1. PbBi2Se4 in R-3m: r2SCAN+rVV10 magnetic moment per atom 0.0 μB per atom